{"formula": "Ba2AsF7", "sg": "P21/c", "xc": "r²SCAN+rVV10", "mass per unit volume [g/cm^3]": 4.86, "cohesive energy per atom [eV atom⁻¹]": 4.82}
{"formula": "potassium zirconate", "sg": "P63/mcm", "xc": "HSE06+D3", "formation enthalpy [eV atom⁻¹]": -2.66}